First-principles data

At the vdW-DF-cx level, SrPb5Se6 (C2/m) shows a ΔE_f of -0.9 eV per atom. At the r2SCAN level, Zn₂HfSiO₆ (R3) shows a ΔE_f of -2.6 eV per atom. At the SevenNet-l3i5 (machine-learned potential) level, PdAgCu (P3m1) shows a ΔE_f of 0.0 eV per atom. According to MACE-MPA-0 (machine-learned potential), ScAlSi₂O₇ (C2) has a ΔE_f of -3.2 eV per atom.